First-principles data

Calculations on ordered W₀.₂₅Mo₀.₇₅Se₂ (No. 6) with DFT (LDA) yield an atomic volume of 20.0 Å^3/atom. With GLLB-SC, we obtain for Fe₂GeS₂Se (No. 7) (remark: doubtful) an orientationally averaged effective hole mass (harmonic average) of 0.568 m_0.